First-principles data

Calculations on HfZrTiN3 (P-6m2, no. 187) ((0001) biaxial strain, ε = -0.5%) with GGA-PBE yield a D(E) averaged from about 0.4 eV below to about 0.4 eV above EF of 0.308 states/eV per atom, a strain-induced change in total energy of 1.151 meV/atom and a mean in-plane normal stress in the tension-positive convention of -3.041 GPa.